crystal & symmetry & case & experimental value & functional & remark & result \\
\hline
α-cristobalite SiO$_2$ & - & - & - & TPSS & doubtful: it includes the strain energy of another functional's geometry & energy difference ΔE with respect to the I4/mmm phase -0.25 meV/atom \\
rock-salt PbTe & Fm-3m & - & band gap 0.3 eV (rock-salt) & PBEsol0 & - & calculated band gap 1.50 eV \\
Sn$_2$Si$_3$Ge$_4$C & P3m1 & at 2 GPa & - & GGA-PBEsol & doubtful: the k-mesh, or the interpolation on it, may be too coarse & total density of states (TDOS) at E$_F$ 0.258 states/eV per atom \\
hexagonal WSi2 & P6222 & +2% biaxial strain in the (11-20) plane, other dimensions held & WSi2 (hexagonal, P6222): band gap 0.4 eV (film, from temperature dependence of resistivity, resistivity versus temperature) & HSE & - & calculated band gap 0.46 eV \\
ordered Sn$_{0.5}$Ge$_{0.5}$OS & Cmmm & on the lattice of PbGeO2S2 & - & PBE+D3 & - & density of states within about 0.2 eV of the Fermi energy 0.416 states/eV per atom \\
Hg2SSe & R3m & - & - & DFT-LDA & - & mass per unit volume 8.033 g/cm³; mean NN distance 2.551 Å; unit cell dimension a 4.211 Å; mean Hg-site bond distance (CN = 4) 2.582 Å \\
yttrium manganese niobium germanide YMn3Nb3Ge6 & P6mm & - & - & optB86b-vdW & - & density of states within about 0.4 eV of the Fermi energy 0.506 states/eV per atom; spin polarisation near the Fermi level 10.67 %; largest atomic spin magnetic moment 2.044 Bohr magnetons \\
ordered Ba$_{0.5}$Ca$_{0.5}$SnO$_3$ & P4mm & - & - & SCAN & - & electron effective mass m* 0.19 m₀ \\